Calculated properties

| crystal | theory | remark | result |
|---|---|---|---|
| RhCl(CO)₂(ads) → RhCl(CO)(ads) + CO(ads) on Rh(100) | rev-vdW-DF2 | this method missed its lab check; it probably has a faster way to split | activation energy (E_a) relative to the adsorbed reactant state 0.05 eV; E_TS relative to the gas-phase reactant -3.97 eV |
| AlH(CH₃)₂Cl* → AlH(CH₃)₂* + Cl* on the Al-terminated Ni₂Al₃(101̄1) surface | r²SCAN+rVV10//rev-vdW-DF2 | the same calculation in rev-vdW-DF2 missed its lab check; an earlier saddle may be higher | activation energy (E_a) relative to the adsorbed reactant state 0.07 eV |